## HgZnS2 (Cm)
HISS results
calculated lowest direct band-gap energy E_dir: 1.962 eV

## GaB2P2Sb (P3m1)
LDA results
remark: doubtful: it includes the strain energy of another functional's geometry
enthalpy of formation: 0.05 eV per atom